1. bare TiN(100), surface Ti atom (bonded to 5 N, and to Si of the adsorbate; 0.1 Å below the adsorbate-free surface's top heavy atom) beside reacted SiMeCl3 (split into CH3Cl2Si (on Ti) and Cl (on Ti)), coverage 0.86 per nm²: r²SCAN+rVV10 (remark: other products may be lower) d$_{min}$(Ti–N) 2.10 Å, largest bonded Ti–N distance 2.15 Å, surface–adsorbate Ti–Si bond length 2.63 Å